First-principles data

We ran HISS on the (001) surface of MnPt6Ni5 intermetallic (space group P2/m) (19.4 Å film) and found that its theoretical band-gap energy is 0.00 eV.

When MoPd2 intermetallic (space group R-3m) is calculated with MEAM (force field), the volume per atom is 15.0 Å³ per atom.